First-principles data

When a (10-10)-oriented Fe3Ta2V surface (P6_3/mmc) (4.2 Å thick film) is calculated with PBEsol+SOC (remark: doubtful), the surface energy per unit area is 3.39 J m⁻².
When Ti_Si^0 in C2SiTaTi2 (P-3m1) (48-site supercell, all Δμ = 0 relative to the elemental phases) is calculated with HSE (remark: doubtful: it includes the strain energy of another functional's geometry), the formation energy E_f is 1.46 eV.